| compound | space group | system | functional | remark | result |
|---|---|---|---|---|---|
| free-standing (101) slab of polar orthorhombic (Pca21) Hf0.5Zr0.5O2 with 8 cation layers | - | polar axis c, Hf and Zr in alternate planes, with 3 NH3 taken up on each face per 37 Å² cell | one-shot HSE06 on r2SCAN+rVV10 orbitals and geometries | not checked against measurements; it may have no barrier to the lower form; some molecules are loosely bound and turn easily; sensitive to the arrangement of H; only metastable; the k-mesh can miss a band edge | ionization energy I at the face with positive polarization charge 4.06 eV; ionization potential (IP) of the negative polar face 5.15 eV; electron affinity (positive polarization face) 0.87 eV; electron affinity of the negative polar surface 1.96 eV; calculated bandgap energy (counting any surface states) 3.19 eV |
| zinc-blende GeSi | - | W_Si center, ordered model, charge -1, 1 unpaired electron, no free-carrier scattering, 1e20 defects/cm³ | r2SCAN + T-matrix and Boltzmann transport | this method missed its lab check on dopants that give free carriers; leaves out scattering by the defect's spin or reorientation; the real, disordered material conducts heat much less well; the force constants are rough; sensitive to a small gap between the defect's levels | κ_ph at T = 200 K 44.5 W/(m·K); κ_ph at T = 400 K 27.7 W/(m·K); κ_ph at T = 600 K 21.5 W/(m·K) |
| amorphous Ga-Zn-O with Ga:Zn = 1:5 | - | O atom (bonded to 1 Ga and 3 Zn; 3.40 Å from the defect) at an O vacancy holding one H (charge -1; as H on metal; the missing O was bonded to 1 Ga and 3 Zn; nearest metals Ga at 1.7 Å, Zn at 1.8 Å, Zn at 2.3 Å, Zn at 2.6 Å and Zn at 3.1 Å) | LAK on r2SCAN geometries | such values missed their lab check; a learned potential made the glass; it may ionize in a larger cell; metals trap two of the electrons, and in HSE06 such forms are almost never as stable as charge +1 | C_Q(¹⁷O) 2.73 MHz |
| HCOO adsorbed on Ir(111) precovered with 2.9 CH2CHCH2 per nm² | - | 1.03 nm² cell | RPBE//rev-vdW-DF2 | the same calculation in rev-vdW-DF2 missed its lab check on clean surfaces | E_form (ref. H2O(g), CH4(g), H2(g)) 2.46 eV; coverage-induced change in adsorption energy from the clean surface (positive if weaker) 0.43 eV |
| unsupported 6-cation-layer slab model of the (100) surface of cubic fluorite CeO2 (Fm-3m) | - | at +2% biaxial strain, bare | r2SCAN+rVV10 | the same calculation in HSE06 missed its lab check; the k-mesh can miss a band edge | IP (bulk VBM, average of both sides) 7.41 eV |
| hydroxylated m-HfO2(-111) surface with 2.3 nm⁻² terminal OH, 2.3 nm⁻² bridging OH and 2.3 nm⁻² H2O | - | reaction O-H* + MoO2Cl2 → O-MoO2Cl* + HCl (first ligand exchange), 1.31 nm² cell | r2SCAN+rVV10 | not checked against measurements; other bonds change too | reaction energy from separated reactants to separated products -1.38 eV; reaction energy from isolated reactants to adsorbed products (before desorption) -1.92 eV; desorption energy of the gas-phase product 0.53 eV |
| NH3 adsorbate on Mo(110) precovered with acetylacetonate (acac) at an areal density of 2.3 nm⁻² | - | 1.75 nm² cell, acac: acetylacetonate | rev-vdW-DF2 | the layer has a lower arrangement that the search missed | minimum adsorbate–surface N–Mo distance 2.29 Å; largest N-H bond length inside the adsorbate 1.03 Å |
| Si (silicon) | - | (N_Si + S_Si) complex, in its lowest form at each charge | HSE06 hybrid DFT | - | ΔE_f (q = 0) at a hydrostatic volume change ΔV/V_0 = -1.5% -214 meV; ΔE_f (q = 0) at a hydrostatic volume change ΔV/V_0 = +1.5% 201 meV; ΔE_form (-1% strain, uniaxial stress ∥ [110], q = 0, most stable orientation) -169 meV; ΔE_form (+1% strain, uniaxial stress ∥ [110], q = 0, most stable orientation) 3 meV |
| cubic CoSi2 (cobalt disilicide) | #225 | randomly distributed substitutional Ag on Co sites, 5.8 per 100 lattice sites, or 17% of the Co sites | r2SCAN on PBEsol geometries | - | rough proportion of the projected density of states (PDOS) at the Fermi energy due to cobalt 67 %; rough proportion of the projected density of states (PDOS) at the Fermi energy due to silicon 26 %; rough proportion of the projected density of states (PDOS) at the Fermi energy due to silver 7 % |
| amorphous In-Ga-O with In:Ga = 2:1 | - | In atom (bonded to 5 O; 3.50 Å from the defect) at interstitial H (charge -1; as a hydroxyl; nearest metals Ga at 2.5 Å, In at 2.7 Å, In at 2.8 Å, In at 3.0 Å and In at 3.1 Å) | HSE06 on r2SCAN geometries | such values missed their lab check, which had only other elements; a learned potential made the glass; it may ionize in a larger cell; metals trap two of the electrons, and in HSE06 such forms are almost never as stable as charge +1; includes a lasting rearrangement of the glass | ¹¹⁵In NQCC (C_Q) -258 MHz |
| Ti(OH)3-NH2 + HO2⁻ in water, Ti-N cleavage with the O-O bond of HO2⁻ preserved (cluster model of the oxidized surface of a nitride of Ti) | - | 3 further explicit waters, etchant at 1 mol/L, a path on which the metal first binds the new group | PBE0-D3(BJ)/SMD//B3LYP-D4 | this method missed its lab check; the change with temperature is unreliable; the metal has fewer neighbors than in many solids, so may react far more easily than its film; the metal may hold too few waters; ωB97M-V's barriers on metals are below measured ones | log10 of the pseudo-first-order Eyring rate constant per bond in s⁻¹ at 80 °C and 1 mol/L etchant 8.9 |
| Ga dangling bond (backed by two As and one O) with added NH2 near the interface of Al2O3 on cation-terminated In0.5Ga0.5As(001) | - | 0.4 Å into the In0.5Ga0.5As from interface 1, the upper cation-terminated (001) face of In0.5Ga0.5As against Al2O3 | r2SCAN meta-GGA | one site in one model; shallow levels aren't counted; a lower structure may be missing | thermodynamically stable charge state for all Fermi levels in the In0.5Ga0.5As gap 0.00 e |
| amorphous MgAl2O4 | - | one Ar atom, at one cell's lowest site, centred 2.15 Å from the nearest atom of the undisturbed glass, closest contact Ar to O 2.59 Å, at rest | r2SCAN+rVV10 | a learned potential made the glass; bonds of the glass change | Bader topological charge of Ar -0.07 e; max. atomic displ. (host atoms) 0.58 Å; distortion energy of the glass matrix 0.67 eV |
| H-modified TiN(100) (11.2 H nm⁻² added to the bare surface) | - | recoil ejection of NH3 from the surface, kick along the outward normal to the group NH3 as a whole, which has 1 N-Ti bond to the surface and whose N lies 0.49 Å below the highest atom, 0.71 nm² cell at 0 K, one trajectory after a recoil of 1.129 eV | r2SCAN molecular dynamics | may be off, as the trajectory didn't conserve energy well | change in potential energy ΔU at t = 16.3 fs 0.37 eV; change in potential energy ΔU at t = 34.3 fs 0.70 eV; change in potential energy ΔU at t = 61.3 fs 0.88 eV; change in potential energy ΔU at t = 92.8 fs 0.96 eV; change in potential energy ΔU at t = 127.3 fs 1.00 eV |
| exchange reaction SiH2I2(g) + Al(CH3)2Cl(g) → SiHClI2(g) + AlH(CH3)2(g) | - | - | r2SCAN-D4//ωB97X-D3(BJ) | not checked against measurements; the saddle lies below the separated products | activation enthalpy ΔH‡ at 298 K for the singlet pathway from isolated reactants 66.5 kJ/mol |
| amorphous In-Zn-O with In:Zn = 2:1 | - | O atom (bonded to 3 In at 2.04 to 2.12 Å), defect-free, quenched sample 6 | LAK on r2SCAN geometries | such values missed their lab check; a learned potential made the glass | C_Q(¹⁷O) 4.72 MHz |
| layered hexagonal phase of AlN containing zinc at 8.33% and zirconium at 8.33% of the cation sites, constrained to stay flat | - | clamped to the wurtzite phase's (0001) plane at -3% biaxial strain, one quasi-random Al40Zn4Zr4N48 cell | GGA-PBEsol | not checked against measurements | lattice parameter a 3.076 Å; unit-cell parameter c 4.763 Å |
| amorphous In-Ga-Zn-O (In:Ga:Zn = 1:4:1) | - | O atom (bonded to 2 In and 2 Zn; 2.97 Å from the defect) at interstitial H (charge -1; as a hydroxyl; nearest metals Ga at 2.4 Å, In at 2.4 Å, Ga at 2.5 Å, Zn at 2.6 Å and Ga at 2.7 Å) | HSE06 on r2SCAN geometries | such values missed their lab check; a learned potential made the glass; metals trap two of the electrons, and in HSE06 such forms are almost never as stable as charge +1 | C_Q(¹⁷O) 2.71 MHz |
| amorphous In-Zn-O with In:Zn = 5:1 | - | O atom (bonded to 3 In; 3.80 Å from the defect) at an O vacancy (charge 0; the missing O was bonded to 3 In; nearest metals In at 1.8 Å, In at 1.9 Å, In at 2.4 Å, Zn at 3.0 Å and In at 3.8 Å) | r2SCAN meta-GGA | not checked against measurements; a learned potential made the glass; with the core hole its sign may differ | initial-state O 1s binding energy relative to the average for oxygen in the defect-free film -0.51 eV; O 1s binding energy shift without final-state effects, relative to the same atom in the absence of the defect 0.01 eV |
| CN adsorbed on the I-precovered (3.3 nm⁻²), Al/Co-terminated CoAl(110) surface | - | 0.91 nm² cell | rev-vdW-DF2 | - | minimum adsorbate–surface C–Co distance 1.80 Å; minimum adsorbate–surface C–Al distance 2.20 Å; minimum adsorbate–surface N–Al distance 2.21 Å; minimum adsorbate–surface N–Co distance 2.23 Å; C-N bond length of the adsorbed species 1.23 Å |
| reaction SiI* + H* → HI* + Si* on Si-terminated TaSi2(10-12) precovered with 7.9 Si per nm² | - | 1.53 nm² cell | RPBE//rev-vdW-DF2 | - | E_a,rev (from separately adsorbed products) 0.19 eV |
| HfSi2 | Cmcm | free-standing 0.41 nm diameter [001] nanowire, 3 atoms per repeat, as HfSi2 | r2SCAN meta-GGA | this method missed its lab check on elements' work functions; magnetic here, unlike the bulk, perhaps spuriously | workfunction ϕ 4.26 eV |
| bixbyite indium oxide | #206 | (N_O + V_In) complex, charge +1, spin 1/2, on the In site with 6 O at a mean 2.19 Å, about C1 symmetry, nucleus: In with 6 O at 2.15 to 2.33 Å, 3.49 Å from the atom with the most spin | r2SCAN on HSE06 geometries | this charge is never the stable one | ¹¹⁵In nuclear quadrupole coupling constant 181 MHz; atomic spin population (Voronoi partitioning) 0.003 electrons |
| Hf on Si's site near the interface of monoclinic HfO2(001) on amorphous SiO2 | - | 6.3 Å into the amorphous SiO2 from interface 2, at a site bonded to 4 O, Fermi level at the VBM of monoclinic HfO2, against hcp Hf and Si | r2SCAN meta-GGA | one site in one model; not checked against measurements | defect formation energy in charge state 0 -0.87 eV |
| CoCl2(10-14) with one added CoCl2 unit | - | reaction Co* + 2 Cl* + CH3CN(g) → CoCl2(CH3CN)(g) at the added Co atom (originally bonded to 4 Cl), 1.49 nm² cell | rev-vdW-DF2//r2SCAN+rVV10 | not checked against measurements | ΔE_overall per atom removed 0.29 eV |
| low quartz (silica) | - | Ir_i center, charge +3, atom: Si with 4 O at 1.56 to 1.71 Å, 2.8 Å from the defect | r2SCAN ΔSCF | such values missed their lab check; the frozen core may make Si's shifts 10 to 20% too large | ΔE_B(Si 2p) relative to the perfect crystal 3.36 eV; Si 2p initial-state CLS vs. defect-free bulk 3.52 eV; final-state relaxation contribution to the Si 2p BE shift from the perfect-lattice value -0.16 eV |
| pristine CaO(100) surface | - | reaction Ca* + 2 Hhfac(g) → Ca vacancy holding 2 H + Ca(hfac)2(g) at a top Ca atom (originally bonded to 5 O), 1.37 nm² cell | RPBE//r2SCAN+rVV10 | r2SCAN+rVV10 missed its lab check on which materials etch | ΔE_overall per atom removed -1.29 eV |
| tin diffusion along the CSL heterointerface of Cu(111) and N-terminated TaN(0001) in the WC structure | - | matched at 4:3 surface cells, rotated by 30°, TaN strained by -0.6% and -0.6% | GGA-PBEsol | the same calculation in r2SCAN missed its lab check; an idealized interface | Q along [-101] (formation + migration) 1.12 eV; Q along [1-21] (formation + migration) 1.12 eV; activation energy difference relative to bulk diffusion, along the easiest direction -0.66 eV; activation enthalpy of s·δ·D_gb relative to volume diffusion, lowest-energy direction -0.61 eV |
| ferroelectric lithium tantalate | #161 | Pt_i center | DD-RSH-CAM | the guest may have taken a host atom's site | shortest Pt–O bond length, q = +6 1.94 Å; shortest Pt–O bond length, q = +5 1.95 Å; shortest Pt–O bond length, q = +4 1.98 Å; shortest Pt–O bond length, q = +2 2.05 Å |
| bare cubic TaN(100), distorted | - | C atom (bonded to H, O and 2 C) of intact adsorbed AlMe2(OiPr), coverage 0.65 per nm² | PBEsol ΔSCF on r2SCAN+rVV10 geometries | not checked against measurements; the thin slab distorts; the surface is metastable, as it has a lower form; the slab is probably too thin, so it may be 0.4 eV off; the hole is probably overscreened in this small cell | core-level C 1s binding-energy shift (relative to C bonded to H, O and 2 C in gaseous AlMe2(OiPr), after adding the adsorbate-free surface's work function) -1.19 eV |
| amorphous In-Ga-O with In:Ga = 1:5 | - | O atom (bonded to 1 In and 2 Ga at 1.85 to 2.33 Å), defect-free, quenched sample 7 | r2SCAN with semicore states | such values missed their lab check; a learned potential made the glass | C_Q(¹⁷O) 5.65 MHz |
| Sn substituting for Al at the Σ5 (310)[001] symmetric tilt grain boundary in θ-CuAl2 | - | 2.2 solute atoms per nm² | LAK + Landauer transport | the same calculation in r2SCAN missed its lab check on pure metals' clean boundaries; may include another fault beside the boundary; may not be converged | additional specific resistance due to the solute 0.037 fΩ m²; RA 0.561 fΩ m²; average electron reflection coefficient 33.8 %; Landauer G/A 0.6020 ×10¹⁵ S/m² |